Calculated properties

[r2SCAN] MgZrN2 (space group I41/amd), neutral N vacancy, N-rich: formation energy = 3.27 eV